Calculated properties

compound & space group & system & theory & remark & result \\
\hline
(0001) surface of β-Si3N4 with NH2 and NH coverages of 6.0 and 6.0 nm⁻² & - & Zr atom (in a molecule with no bond to the surface; bonded to 3 N and 5 C) of intact adsorbed ZrCp(NMe2)3, coverage 0.67 per nm² & HSE06 ΔSCF on r2SCAN+rVV10 geometries & its lab check passed, but had no case like this; its calibration, in a metal, may not carry over; less sure for a transition metal in a compound & binding energy Eb of the zirconium 3d5/2 level with respect to the vacuum level of the surface without adsorbates (calibrated to one measured line) 184.86 eV \\
thermal ALD of CuAl2 on Al/Cu-terminated θ-CuAl2(101) from Cu(P(CH3)3)Cp, then AlCl3, then H2 & - & doses: 10 Pa for 2 s then 100 Pa for 10 s then 100 Pa for 10 s, with 5 s purges & a mean-field microkinetic model on rev-vdW-DF2 (worse than guessing on published processes) & this model missed its lab check; the precursor already loosens a ligand as it lands; the model has no sink for the precursor's carbon, so any that stays limits growth; saturation is unsure, as dense layers rebuild the surface; self-limited growth, off the film's composition, with solid C favoured & net growth per cycle of aluminum at a deposition temperature of 200 °C 0.00 atoms/nm²; net growth per cycle of copper at a deposition temperature of 200 °C 1.6 atoms/nm² \\
the reaction Al(CH3CH(CH2)CH3)2* → Al(CH3CH(CH2)CH3)* + CH3CH(CH2)CH3* on Al-terminated NiAl(100) & - & - & rev-vdW-DF2 & this method missed its lab check; the saddle has no imaginary mode on a rigid slab; the barrier may be too low, as DFT didn't follow the whole path & activation energy (Ea) relative to the adsorbed reactant state 0.16 eV \\
cyclo[CH(O)CHCHCHCH]* + O* → cyclo[CCHCH(O)CHCH]* + OH* on Ir(100) & - & - & rev-vdW-DF2 & not checked against measurements & reaction energy for separately adsorbed reactants and products 0.27 eV \\
isolated Si adatom on Zr(0001) & - & - & PBEsol & - & ΔE for adatom–surface atom exchange -0.503 eV \\
amorphous Si2N2O & - & reaction Si-N + HCl → Si-Cl + H-N of one molecule with one Si-N bond, at one 1.73 Å bond picked for a low transition state, with the attacked Si bonded to 1 O and 3 N, and the leaving N to 3 Si at angles of 93° and 156° to the bond & PBE0-D3(BJ) on r2SCAN+rVV10 geometries & a learned potential made the glass; the attacked bond doesn't fully break; a higher saddle may lie on the way & computed E_LUMO − E_HOMO at Γ for the TS cell 4.95 eV \\
pristine copper (111) substrate & - & Cl atom (in Cl4Ta; bonded to Ta, and to Cu of the surface; one of 3 alike) of the adsorbed product of the step TaCl5 → TaCl4* + Cl*, coverage 1.14 per nm² & r2SCAN ΔSCF on r2SCAN+rVV10 geometries & not checked against measurements; the product may have lower forms & ΔEB(Cl 2p3/2) + Φ(adsorbate-free surface), relative to the average over 5 Cl bonded to Ta in gaseous TaCl5 -2.47 eV; initial-state part of the Cl 2p3/2 shift (relative to Cl bonded to Ta in gaseous TaCl5, a mean over 5 such atoms, after adding the adsorbate-free surface's work function) -0.05 eV; final-state (screening) part of the Cl 2p3/2 shift (relative to Cl bonded to Ta in gaseous TaCl5, a mean over 5 such atoms, after adding the adsorbate-free surface's work function) -2.42 eV \\
amorphous oxide with a metal composition of In:Ga:Zn = 10:1:1 & - & O atom (neighbours Zn at 1.99 Å (which has 4 O), In at 2.10 Å (6 O), In at 2.11 Å (6 O), In at 2.21 Å (4 O); 2.76 Å from the defect) at an O vacancy holding one H (charge -1; as H on metal; the missing O was bonded to 4 In; nearest metals In at 2.0 Å, In at 2.0 Å, In at 2.5 Å, In at 2.5 Å and Zn at 3.4 Å) & HSE06 on r2SCAN geometries & such values missed their lab check; a learned potential made the glass; it may ionize in a larger cell; metals trap two of the electrons, and in HSE06 such forms are almost never as stable as charge +1 & NQCC C_Q for ¹⁷O 1.79 MHz; asymmetry parameter η of the electric field gradient tensor 0.32 \\
zinc-blende InP & F-43m & In on P's site, charge +2, spin 1, about C3v symmetry & r2SCAN on HSE06 geometries & the ground state is unsure & integrated spin density summed over all In sites 1.27 electrons; integrated spin density summed over all P sites 0.73 electrons \\
Cl-covered Ge(111) with one adatom bound to each topmost Ge & - & etch step (*Ge)3GeCl + NH3(g) → (*Ge)3Ge(NH2) + HCl(g) (NH3 replacing Cl), 1.25 nm² cell & transition-state theory on rev-vdW-DF2//r2SCAN+rVV10 & r2SCAN+rVV10 missed its lab check on barriers; other bonds change too; this method's largest rise lies between other states & log10 of the rate constant in s⁻¹ for reaction from the adsorbed state at 25 °C 0.5 \\
Si & - & Ni interstitial next to Zn on a lattice site, charge 0, spin 1, about C3v symmetry, nucleus: Ni with 1 Zn at 2.30 Å and 6 Si at 2.48 to 2.59 Å, part of the defect and with the most spin & HSE06 & not checked against measurements; the ground state is unsure & nuclear quadrupole coupling constant e²qQ/h of ⁶¹Ni 19.4 MHz; ηQ 0.00 \\
indium gallium oxide (amorphous, 3 In per 1 Ga) & - & nearest metal to an H on metal at interstitial H (charge -1) & r2SCAN & such values missed their lab check; a learned potential made the glass; some sites include a lasting rearrangement of the glass; most sites probably have a lower form & average magnitude of C_Q(⁷¹Ga) over 8 such Ga sites 19.9 MHz; min abs(C_Q) of ⁷¹Ga for 8 sites with Ga as that atom 10.5 MHz; largest magnitude of the ⁷¹Ga quadrupole coupling constant C_Q over 8 sites where the metal is Ga 29.9 MHz; 1σ site-to-site scatter of the unsigned ⁷¹Ga quadrupole coupling C_Q (e²qQ/h) for 8 sites where the atom in question is Ga 6.4 MHz; mean absolute quadrupolar coupling constant C_Q (e²qQ/h) of ⁷¹Ga over the 4 sites with 3 O and 1 H neighbours 22.8 MHz; mean absolute quadrupolar coupling constant C_Q (e²qQ/h) of ⁷¹Ga over the 4 sites with 4 O and 1 H neighbours 17.0 MHz \\
a free-standing (-101) film of 8 cation layers cut from monoclinic (P21/c) HfO2 & - & with 3 H2O taken up on each face per 35 Å² cell & one-shot HSE06 on r2SCAN+rVV10 orbitals and geometries & not checked against measurements; sensitive to the arrangement of H; the k-mesh can miss a band edge & two-surface average ionization energy (IE) 7.08 eV; EA (average of both surfaces) 1.18 eV \\
amorphous HfO2 film with Ti3AlC(001) top and bottom electrodes & - & Ti atom (bonded to 1 O at 2.08 Å, 1 C at 2.10 Å and 4 Al at 2.73 to 3.08 Å; bonded to the added O; 1.8 Å into the electrode from the electrode's outer plane) at O on C's site (2.0 Å into the electrode from the electrode's outer plane) in a stack & PBEsol ΔSCF on r2SCAN geometries & atoms' shifts narrowly missed their lab check; one small model of the interface; the stack's own moments are left out & Ti 2p BE shift vs. the same atom without the defect 0.09 eV; Ti 2p chemical shift due to initial-state effects, relative to the same atom in the defect-free system 0.18 eV; core-hole screening contribution to the Ti 2p shift with respect to the same atom in the absence of the defect -0.09 eV \\
the aqueous equilibrium [WO2(C3H2O4)(OH)2]²⁻ + C3H4O4 ⇌ [WO2(C3H2O4)2]²⁻ + 2 H2O & - & ligand, in any protonation state: malonate & ωB97M-V/SMD//B3LYP-D4 with 12 explicit outer waters & not checked against measurements, and ωB97M-V/SMD's mean absolute error on binding constants is 2.5 log units & decadic logarithm of Keq at 25 °C 2.1; standard molar Gibbs energy of reaction at 25 °C -12.1 kJ/mol \\
gallium zinc oxide (amorphous, 2 Ga per 1 Zn) & - & O atom (bonded to 3 Ga; 3.68 Å from the defect) at interstitial H (charge -1; as a hydroxyl; nearest metals Ga at 2.4 Å, Zn at 2.4 Å, Zn at 2.5 Å, Ga at 3.0 Å and Ga at 3.4 Å) & HSE06 on r2SCAN geometries & such values missed their lab check; a learned potential made the glass; metals trap two of the electrons; includes a lasting rearrangement of the glass & NQCC C_Q for ¹⁷O -4.59 MHz \\
indium zinc oxide (amorphous, 1 In per 1 Zn) & - & O atom (neighbours Zn at 2.10 Å (which has 4 O), In at 2.19 Å (5 O), Zn at 2.21 Å (5 O), In at 2.30 Å (6 O); 2.35 Å from the defect) at an O vacancy (charge +2; the missing O was bonded to 2 In and 2 Zn; nearest metals Zn at 2.1 Å, In at 2.3 Å, Zn at 2.5 Å, In at 3.0 Å and In at 3.6 Å) & HSE06 ΔSCF on r2SCAN geometries & not checked against measurements; a learned potential made the glass; includes a lasting rearrangement of the glass; without the cell's charged background, about 0.2 eV higher per unit of positive charge & O 1s XPS binding energy shift vs. the mean over O atoms in the defect-free film 0.22 eV \\
V2N & P-31m & dissolved Ir, rich limits set by the pure elements or spontaneous vacancies, ignoring other compounds & RPBE on r2SCAN geometries & the same calculation in r2SCAN missed its lab check & equilibrium Ea for V-vacancy-assisted diffusion from the ground-state site, V-rich 4.55 eV; equilibrium activation energy for diffusion by the V vacancy mechanism, relative to its most stable site (N-rich limit) 3.27 eV \\
a Ga vacancy near the interface of SiO2 on GaN(1-100) & - & 1.5 Å into the GaN from interface 2, at a site bonded to 4 N, Fermi level at the VBM of GaN, against α-Ga & r2SCAN & one site in one model; not converged with the cell's size; not checked against measurements & formation energy, charge state -3 11.51 eV \\
gas-phase dissociative ionization e⁻ + Te(NH2)(NHtBu) → Te(NHtBu) + NH2⁺ + 2 e⁻ & - & - & B2GP-PLYP-D3(BJ)//ωB97X-D3(BJ) & not checked against measurements & 0 K thermochemical threshold energy 13.26 eV \\
SiO2(101) (α-cristobalite, 4.9 single silanols/nm²) & - & band of the bend of OH bonded to Si (the higher in wavenumber of 2 such; one mode per cell) at the reacting site before the step O-Ru(C5H5)* + HCOOH → O-Ru(O2CH)* + CpH (earlier: RuCp2 binds at O-H and loses Cp as CpH), 1.6 nm² cell & PBEsol & not checked against measurements & IR intensity per cell with the field normal to the surface 38 km/mol \\
AlN & - & H interstitial next to N-site C, charge +4, C1 symmetry, local vibrational mode: the 3rd highest of 4, a bend or wag of H across its bond to C & HSE06 at r2SCAN's lattice & the structure may be metastable in r2SCAN & harmonic frequency ω 1167 cm^-1 \\
perovskite BaZrO3 with 1 Ge for Zr in 8 formula units & - & stress-free, space group Pm-3m, pseudocubic axes a ≤ b ≤ c & PBEsol on r2SCAN+rVV10 geometries & not checked against measurements; its symmetry isn't settled & average germanium Born charge along a 4.88 e; average Born effective charge of Ge along the b axis 4.88 e; mean cc component of the Born effective charge tensor of Ge 4.88 e; average oxygen Born charge along a -2.89 e; average Born effective charge of O along the b axis -2.89 e; mean cc component of the Born effective charge tensor of O -2.89 e \\
NbSi2 & P6222 & freestanding 0.44 nm (0001) film, 2 atomic layers, 300 K, current along [10-10] & RPBE on rescaled r2SCAN geometries & not checked against measurements & conductivity normalised by its bulk value at the same constant τ 2.83 \\
gallium zinc oxide (amorphous, 1 Ga per 2 Zn) & - & Ga atom (neighbours O at 1.74, 1.76 and 1.79 Å; nearest metal Zn at 3.02 Å; 2.45 Å from the defect) at an O vacancy (charge +2; the missing O was bonded to 1 Ga and 2 Zn; nearest metals Zn at 2.4 Å, Ga at 2.4 Å, Zn at 3.0 Å, Zn at 3.2 Å and Zn at 3.5 Å) & HSE06 on r2SCAN geometries & such values missed their lab check; a learned potential made the glass & ⁷¹Ga quadrupolar coupling constant C_Q 69.5 MHz; asymmetry parameter η of the electric field gradient tensor 0.24 \\
hydroxylated wurtzite ZnO(0001), with 5.6 bridging OH per nm² & - & ordered monolayer of the silanetriol C10H7F17O3Si (O-H* + R-Si(OH)3 → O-Si(OH)2R* + H2O, R = 1H,1H,2H,2H-perfluorodecyl) & optB88-vdW on rev-vdW-DF2 geometries & this kind of calculation missed its lab check; the polar slab has an unscreened field; the silanes aren't cross-linked; at one density or more, protons moved, so the layer isn't quite the equation's product; at one density or more, includes a rearrangement of the surface & packing density with the lowest energy per molecule among 2.22, 2.77 and 3.7 2.77 molecules/nm² \\
dissociation of adsorbed HCOOH into adsorbed CHOH and O on CO-precovered Mo(110) (7.1 CO per nm²) & - & 1.12 nm² cell & rev-vdW-DF2 & this method missed its lab check on clean surfaces' barriers; the barrier may be far too high, as the top wasn't joined to the reactant; no saddle, as the path falls straight to the products & E_max(proposed path) − E(adsorbed reactant) 0.31 eV; peak energy of the proposed pathway relative to the adsorbed products at infinite separation 1.32 eV \\
GaAs(110) fully covered with Ga–OH and As–H groups (one adsorbate per top-layer Ga or As) & - & band of the Ga-O stretch of OH bonded to Ga (6 modes per cell), 1.4 nm² cell & PBEsol & - & harmonic vibrational frequency (intensity-weighted average) 615 cm^-1 \\
silicon-doped GaAlAs2 (P-4m2) with [Si_Al] = 1.4×10²¹ cm⁻³ (12.5% of that sublattice) & - & ordered alloy, periodic array of neutral dopants, at the undoped r2SCAN lattice & r2SCAN & the same calculation in HSE06 missed its lab check & spin-orbit correction to the optical effective mass m*_opt in a rigid-band model of the pristine host at equal electron density 0.0 % \\
TiC & Fm-3m & V_C–N complex & r2SCAN+rVV10 on rescaled r2SCAN geometries & not checked against measurements; the lowest interstitial has a host atom off its site, which may take a high barrier to reach; in the undisturbed crystal it would dissolve less, bind to vacancies much more strongly and perhaps move faster & base-10 logarithm of the number of vacancies per host atom needed to bind half of the nitrogen atoms at 100 °C -57.3; base-10 logarithm of the number of vacancies per host atom needed to bind half of the nitrogen atoms at 400 °C -31.3; base-10 logarithm of the number of vacancies per host atom needed to bind half of the nitrogen atoms at 800 °C -19.2 \\
amorphous oxide with a metal composition of In:Ga:Zn = 4:2:3 & - & In atom (with a share of the trapped electrons; neighbours O at 2.13, 2.17 and 2.25 Å; nearest metal In at 2.95 Å; 1.88 Å from the defect) at an O vacancy with one H 3.5 Å away (charge -1; as H on metal; the missing O was bonded to 3 In and 1 Zn; the metals nearest to the vacant site are In at 1.9 Å, In at 2.2 Å, In at 2.2 Å, In at 2.4 Å and Zn at 2.9 Å) & r2SCAN & not checked against measurements; a learned potential made the glass; it may ionize in a larger cell; metals trap two of the electrons, and in HSE06 such forms are almost never as stable as charge +1; without the cell's charged background, about 0.2 eV higher per unit of positive charge; with the core hole its sign may differ & In 1s BE shift (initial state only) vs. mean In BE of the defect-free film 0.18 eV; initial-state contribution to the In 1s binding energy shift, referenced to the same atom with no defect present -0.01 eV \\
GaN & - & Ga-site Sc, charge 0, atom: N with 3 Ga at 1.93 to 1.94 Å and 1 Sc at 2.06 Å, 2.1 Å from the defect & PBEsol ΔSCF on r2SCAN geometries & such values missed their lab check & change in nitrogen 1s binding energy from its perfect-crystal value -0.40 eV \\